First-principles data

## Cs2FeF6 [P-3m1, No. 164], opposite spins on successive (10-10) layers
DFT-r2SCAN results
remark: doubtful: it includes the strain energy of another functional's geometry
energy relative to the ferromagnetic start: 1.40 meV per Fe atom

## 8H-SiC [P63mc]
GW (G0W0 from HSE06) results
onset of strong absorption (10 per μm): 5.755 eV
reflectance at 589 nm: 18.77 %
refractive index at 589 nm: 2.529
extinction coefficient at 589 nm: 0.000
refractive index at 193 nm: 3.660
extinction coefficient at 193 nm: 0.472
experiment: SiC (α, P63mc): refractive index 2.68

## Ta2Mo3 [I4/mmm, No. 139]
PET-OMat-S (machine-learned potential) results
energy of formation: -0.18 eV/atom

## Te [P4_1, No. 76]
DFT (LDA) results
remark: doubtful: the gap is so narrow that the bands may be crossed or inverted
calculated smallest direct gap: 0.323 eV
experiment: Te (P3121): band gap 0.33 eV (298 K)